Simulation summary

1. aqueous Ti-O scission with F⁻ as the etching species (Ti(OH)2F-OTi(OH)3 cluster for TiO2), 3 additional explicit H₂O, etchant at 1 mol L⁻¹, path starting with binding of the new group at the metal center: ωB97M-V/SMD//B3LYP-D4 (remark: this method missed its lab check; includes the metal's uptake of water; the metal may hold too few waters; forms with a further bridge, which can be much lower, were left out) Gibbs energy ΔG of the post-reactive complex relative to the reactants at infinite separation (25 °C) -10.0 kJ mol⁻¹
2. HF-mediated Zr–O bond scission in the ZrO2 model cluster Zr(OH)3-OZr(OH)3 in water, 2 additional explicit H₂O, etchant at 1 mol L⁻¹, path starting with binding of the new group at the metal center: PBE0-D3(BJ)/SMD//B3LYP-D4 (remark: this method missed its lab check; includes the metal's uptake of water; the metal may hold too few waters; forms with a further bridge, which can be much lower, were left out) Gibbs energy ΔG of the post-reactive complex relative to the reactants at infinite separation (25 °C) -43.1 kJ mol⁻¹
3. hydrolytic cleavage of the silicon–oxygen bond of the SiO2 model compound SiF3-OSi(OH)F2 facilitated by aqueous H3PO4, 3 additional explicit H₂O, etchant at 1 mol L⁻¹, associative reaction path: r2SCAN-D4/SMD//B3LYP-D4 (remark: this method missed its lab check) Gibbs energy ΔG of the post-reactive complex relative to the reactants at infinite separation (25 °C) 10.6 kJ mol⁻¹
4. NH2O⁻-mediated Si–N bond breaking in the Si(NH2)3-N(SiH3)2 cluster model of silicon nitride in water, 3 additional explicit H₂O, etchant at 1 mol L⁻¹, associative reaction path: LC-ωPBE-D3(BJ)/SMD//B3LYP-D4 (remark: this method missed its lab check) Gibbs energy ΔG of the post-reactive complex relative to the reactants at infinite separation (25 °C) -10.3 kJ mol⁻¹
5. OH⁻-mediated Ge–Si bond scission in the SiGe model cluster Ge(SiH3)(OH)2-SiH3 in water, 2 additional explicit H₂O, etchant at 1 mol L⁻¹, associative reaction path: LC-ωPBE-D3(BJ)/SMD//B3LYP-D4 (remark: this method missed its lab check) Gibbs energy ΔG of the post-reactive complex relative to the reactants at infinite separation (25 °C) -23.0 kJ mol⁻¹
6. the aqueous cleavage of the Si-O bond of SiF3-OSi(OH)3 (a cluster model of SiO2) by OH⁻, 1 further explicit water, etchant at 1 mol/L, associative path: ωB97M-V/SMD//B3LYP-D4 (remark: this method missed its lab check; with so few waters the separated reactants lie too high, so the etchant seems too reactive) Gibbs energy ΔG of the post-reactive complex relative to the reactants at infinite separation (25 °C) -109.4 kJ mol⁻¹
7. B–O bond cleavage in BF2-OSi(OH)3 (a borosilicate glass cluster model) by HF in aqueous solution, 3 additional explicit H₂O, etchant at 1 mol L⁻¹, associative reaction path: LC-ωPBE-D3(BJ)/SMD//B3LYP-D4 (remark: this method missed its lab check) Gibbs energy ΔG of the post-reactive complex relative to the reactants at infinite separation (25 °C) -43.2 kJ mol⁻¹
8. breaking of the silicon–oxygen bond of Si(OH)3–OB(OH)2, a molecular model of borosilicate glass, by H3PO4 together with the H3O⁺ ion in water, 3 extra explicit H2O, [preassociated etchant] = 1 M, associative mechanism: PBE0-D3(BJ)/SMD//B3LYP-D4 (remark: this method missed its lab check) Gibbs energy ΔG of the post-reactive complex relative to the reactants at infinite separation (25 °C) 15.8 kJ mol⁻¹